DFT results

r²SCAN+D3(BJ) gives LiSc2BiO6 (R3) (remark: doubtful) a hole mass (harmonic mean over directions) of 5.985 m_e.

PBEsol gives trigonal MgLaAuP2 (P3m1) a hole mass (harmonic mean over directions) of 0.288 m_e, a shear modulus (Hill average) of 42.79 GPa, a Young's modulus (Hill average) of 109.9 GPa, an elastic constant C11 of 161.5 GPa and an elastic constant C12 of 51.84 GPa.

r²SCAN+D3(BJ) predicts that tetragonal MgHgGe2As4 (I-4) has a hole mass (harmonic mean over directions) of 0.104 m_e.

PBEsol predicts that tetragonal Rb2ZnO2 (I4/mmm) has a hole mass (harmonic mean over directions) of 2.063 m_e, a shear modulus (Hill average) of 12.33 GPa, a Young's modulus (Hill average) of 32.41 GPa, an elastic constant C11 of 38.32 GPa and an elastic constant C12 of 17.54 GPa.

N12 predicts that rhombohedral Cs3TaSeTe3 (R3m) has a hole mass (harmonic mean over directions) of 1.198 m_e.

PBEsol gives monoclinic SrCaLaTaO6 (Cm) a hole mass (harmonic mean over directions) of 3.820 m_e.

r²SCAN+D3(BJ) gives monoclinic Mo3SSe4Te (Cm) a hole mass (harmonic mean over directions) of 0.969 m_e.

PBEsol predicts that rhombohedral PbZn4SSe4 (R3m) has a hole mass (harmonic mean over directions) of 0.402 m_e.

PBEsol gives orthorhombic Cs2H4AsP (Imm2) a hole mass (harmonic mean over directions) of 0.531 m_e, a shear modulus (Hill average) of 8.63 GPa, a Young's modulus (Hill average) of 21.19 GPa, a highest zone-centre vibration of the computed cell of 2188 cm⁻¹, an energy of mixing from CsH2As and CsH2P in the Amm2 structure of 1.013 meV/atom and a Poisson's ratio (Hill average) of 0.228.

HSE06 gives Sc2AlIn3Se6 (Cm) (remark: doubtful: the cells may differ in a second way, such as a distortion that only some of them made, so their differences needn't come from the stated change) a hole mass (harmonic mean over directions) of 0.418 m_e and an energy of mixing from ScInSe2 and AlInSe2 in the R3m structure of 14.49 meV/atom.

HSE06 gives rhombohedral ordered Zr0.25Ti0.75S2 (R-3m) a hole mass (harmonic mean over directions) of 0.318 m_e.

r²SCAN+D3(BJ) gives rhombohedral CaHg2Zn2Te5 (R3m) a hole mass (harmonic mean over directions) of 0.273 m_e.